DFT results

formula	symmetry	case	theory	remark	a_iso(¹⁴N) [MHz]	¹⁴N dipolar HFCC A_dip (A∥ = A_iso + 2A_dip) [MHz]
β-Si3N4	#176	Cr_Si, charge -1, spin 3/2, about Cs symmetry, nucleus: N with 2 Si at 1.70 Å and 1 Cr at 1.89 Å, 1.89 Å from the atom with the most spin	r2SCAN on HSE06 geometries	in a test radical the isotropic part was over 25% off the all-electron value	-3.58	-0.27